- melt-quenched amorphous La0.35Al0.33Hf0.32O1.66: r2SCAN+rVV10 (remark: a learned potential made the glass) average Born dynamical charge of aluminum 2.81 e, average Born dynamical charge of hafnium 4.64 e, average Born dynamical charge of lanthanum 4.11 e, average Born dynamical charge of oxygen -2.32 e
- melt-quenched amorphous HfAlOxNy (Hf:Al = 60:40, O:N = 59:41): r2SCAN+rVV10 (remark: a learned potential made the glass) average Born dynamical charge of aluminum 2.89 e, average Born dynamical charge of hafnium 4.65 e, average Born dynamical charge of nitrogen -2.96 e, average Born dynamical charge of oxygen -2.42 e
- amorphous Sn74Si10Al9W7 oxide: r2SCAN+rVV10 (remark: a learned potential made the glass) average Born dynamical charge of aluminum 2.96 e, average Born dynamical charge of oxygen -1.98 e, average Born dynamical charge of silicon 3.44 e, average Born dynamical charge of tin 4.11 e, average Born dynamical charge of tungsten 5.40 e
- melt-quenched amorphous In0.64Sn0.36O1.68: r2SCAN+rVV10 (remark: a learned potential made the glass) average Born dynamical charge of indium 3.29 e, average Born dynamical charge of oxygen -2.12 e, average Born dynamical charge of tin 4.03 e
- melt-quenched amorphous Zr0.58La0.42O1.79: r2SCAN+rVV10 (remark: a learned potential made the glass) average Born dynamical charge of lanthanum 4.22 e, average Born dynamical charge of oxygen -2.62 e, average Born dynamical charge of zirconium 5.02 e
- melt-quenched amorphous Ge0.16Si0.24Se0.16S0.44: r2SCAN+rVV10 (remark: a learned potential made the glass) average Born dynamical charge of germanium 1.58 e, average Born dynamical charge of sulfur -1.42 e, average Born dynamical charge of selenium -1.31 e, average Born dynamical charge of silicon 2.42 e
- melt-quenched amorphous Si-H-C-N (29 at.% H, 21 at.% C and 12 at.% N, balance Si, density 2.510 g/cm³): r2SCAN+rVV10 (remark: a learned potential made the glass) average Born dynamical charge of carbon -2.45 e, average Born dynamical charge of hydrogen -0.46 e, average Born dynamical charge of nitrogen -2.77 e, average Born dynamical charge of silicon 2.56 e
- melt-quenched amorphous HfZrOxNy (Hf:Zr = 59:41, O:N = 73:27): r2SCAN+rVV10 (remark: a learned potential made the glass) average Born dynamical charge of hafnium 4.98 e, average Born dynamical charge of nitrogen -3.29 e, average Born dynamical charge of oxygen -2.67 e, average Born dynamical charge of zirconium 5.04 e
- melt-quenched amorphous Al0.68Ti0.2Si0.12O1.66: r2SCAN+rVV10 (remark: a learned potential made the glass) average Born dynamical charge of aluminum 2.91 e, average Born dynamical charge of oxygen -1.97 e, average Born dynamical charge of silicon 3.39 e, average Born dynamical charge of titanium 4.31 e
- amorphous As48Sb14Se38: r2SCAN+rVV10 (remark: a learned potential made the glass) average Born dynamical charge of arsenic 0.50 e, average Born dynamical charge of antimony 2.70 e, average Born dynamical charge of selenium -1.64 e
- melt-quenched amorphous Ag0.2Si0.24S0.56: r2SCAN+rVV10 (remark: a learned potential made the glass) average Born dynamical charge of silver 1.00 e, average Born dynamical charge of sulfur -1.51 e, average Born dynamical charge of silicon 2.69 e
- melt-quenched amorphous Ta0.68Hf0.18Y0.14O2.27: r2SCAN+rVV10 (remark: a learned potential made the glass) average Born dynamical charge of hafnium 5.23 e, average Born dynamical charge of oxygen -2.44 e, average Born dynamical charge of tantalum 5.90 e, average Born dynamical charge of yttrium 4.15 e
- melt-quenched amorphous Zr0.36Hf0.26Nb0.23Al0.15O2.04: r2SCAN+rVV10 (remark: a learned potential made the glass) average Born dynamical charge of aluminum 3.15 e, average Born dynamical charge of hafnium 5.12 e, average Born dynamical charge of niobium 5.89 e, average Born dynamical charge of oxygen -2.45 e, average Born dynamical charge of zirconium 5.13 e
- amorphous Hf53Sc47 oxide: r2SCAN+rVV10 (remark: a learned potential made the glass) average Born dynamical charge of hafnium 4.91 e, average Born dynamical charge of oxygen -2.48 e, average Born dynamical charge of scandium 3.78 e
- melt-quenched amorphous Ta0.39Nb0.31Hf0.18Ge0.12O2.35: r2SCAN+rVV10 (remark: a learned potential made the glass) average Born dynamical charge of germanium 3.94 e, average Born dynamical charge of hafnium 5.36 e, average Born dynamical charge of niobium 5.79 e, average Born dynamical charge of oxygen -2.35 e, average Born dynamical charge of tantalum 5.93 e
- amorphous Hf60Al16Zr16La8 oxide: r2SCAN+rVV10 (remark: a learned potential made the glass) average Born dynamical charge of aluminum 2.95 e, average Born dynamical charge of hafnium 4.93 e, average Born dynamical charge of lanthanum 4.27 e, average Born dynamical charge of oxygen -2.44 e, average Born dynamical charge of zirconium 5.09 e
- melt-quenched amorphous Ge–Te–S (30 at.% Ge, 50 at.% Te and 20 at.% S): r2SCAN+rVV10 (remark: a learned potential made the glass) average Born dynamical charge of germanium 2.31 e, average Born dynamical charge of sulfur -2.05 e, average Born dynamical charge of tellurium -0.53 e
- amorphous Al60Si23Ta17 oxide: r2SCAN+rVV10 (remark: a learned potential made the glass) average Born dynamical charge of aluminum 2.87 e, average Born dynamical charge of oxygen -1.87 e, average Born dynamical charge of silicon 3.32 e, average Born dynamical charge of tantalum 4.95 e
- melt-quenched amorphous Al0.61Si0.26Ta0.13O1.76: r2SCAN+rVV10 (remark: a learned potential made the glass) average Born dynamical charge of aluminum 2.88 e, average Born dynamical charge of oxygen -1.84 e, average Born dynamical charge of silicon 3.29 e, average Born dynamical charge of tantalum 4.87 e
- melt-quenched amorphous Zn0.51Sn0.49O1.49: r2SCAN+rVV10 (remark: a learned potential made the glass) average Born dynamical charge of oxygen -2.07 e, average Born dynamical charge of tin 4.00 e, average Born dynamical charge of zinc 2.19 e
- melt-quenched amorphous Zn0.42Ga0.29Ge0.29O1.435: r2SCAN+rVV10 (remark: a learned potential made the glass) average Born dynamical charge of gallium 2.95 e, average Born dynamical charge of germanium 3.39 e, average Born dynamical charge of oxygen -1.92 e, average Born dynamical charge of zinc 2.17 e
- amorphous Hf85Si15 oxynitride with 22% N: r2SCAN+rVV10 (remark: a learned potential made the glass) average Born dynamical charge of hafnium 4.88 e, average Born dynamical charge of nitrogen -2.95 e, average Born dynamical charge of oxygen -2.48 e, average Born dynamical charge of silicon 3.51 e
- melt-quenched amorphous Al0.4Si0.3Y0.3O1.65: r2SCAN+rVV10 (remark: a learned potential made the glass) average Born dynamical charge of aluminum 2.76 e, average Born dynamical charge of oxygen -1.90 e, average Born dynamical charge of silicon 3.17 e, average Born dynamical charge of yttrium 3.64 e
- amorphous As6Se87Te7: r2SCAN+rVV10 (remark: a learned potential made the glass) average Born dynamical charge of arsenic 1.63 e, average Born dynamical charge of selenium -0.18 e, average Born dynamical charge of tellurium 0.86 e
- melt-quenched amorphous Ge0.4Sb0.26Te0.14Se0.2: r2SCAN+rVV10 (remark: a learned potential made the glass) average Born dynamical charge of germanium 1.40 e, average Born dynamical charge of antimony 0.68 e, average Born dynamical charge of selenium -2.27 e, average Born dynamical charge of tellurium -1.81 e
- melt-quenched amorphous Ti0.92Pb0.08O1.92: r2SCAN+rVV10 (remark: a learned potential made the glass) average Born dynamical charge of oxygen -2.69 e, average Born dynamical charge of lead 3.52 e, average Born dynamical charge of titanium 5.31 e
- melt-quenched amorphous Ge0.33Se0.3S0.37: r2SCAN+rVV10 (remark: a learned potential made the glass) average Born dynamical charge of germanium 2.44 e, average Born dynamical charge of sulfur -1.36 e, average Born dynamical charge of selenium -1.00 e
- melt-quenched amorphous Si0.57Mg0.43O1.57: r2SCAN+rVV10 (remark: a learned potential made the glass) average Born dynamical charge of magnesium 2.02 e, average Born dynamical charge of oxygen -1.68 e, average Born dynamical charge of silicon 3.11 e
- melt-quenched amorphous Al0.38Zr0.35Si0.27O1.81: r2SCAN+rVV10 (remark: a learned potential made the glass) average Born dynamical charge of aluminum 2.89 e, average Born dynamical charge of oxygen -2.02 e, average Born dynamical charge of silicon 3.38 e, average Born dynamical charge of zirconium 4.69 e
- amorphous Si77Zr23 oxide: r2SCAN+rVV10 (remark: a learned potential made the glass) average Born dynamical charge of oxygen -1.81 e, average Born dynamical charge of silicon 3.38 e, average Born dynamical charge of zirconium 4.36 e
- melt-quenched amorphous Hf0.68Si0.21La0.11O1.945: r2SCAN+rVV10 (remark: a learned potential made the glass) average Born dynamical charge of hafnium 4.85 e, average Born dynamical charge of lanthanum 4.24 e, average Born dynamical charge of oxygen -2.31 e, average Born dynamical charge of silicon 3.48 e
- amorphous B38N38H24 at 3.210 g/cm³: r2SCAN+rVV10 (remark: a learned potential made the glass; the glass is under strong stress) average Born dynamical charge of boron 1.92 e, average Born dynamical charge of hydrogen 0.16 e, average Born dynamical charge of nitrogen -2.01 e